LDA run on Co₄Cr₃Fe [No. 139] (remark: doubtful) finished: magnetic moment = 0.13 μB/atom
r2SCAN+D3(BJ)-ATM run on C6F4Br2 [P21/c], on the lattice of C6F4I2 finished: calculated minimum direct energy gap = 3.573 eV